monoclinic SnNH3Br2 [Cm] / HSE06 / calculated VBM–CBM gap 3.35 eV
cubic AlRuFe2 [F-43m] / r²SCAN / calculated VBM–CBM gap 0.00 eV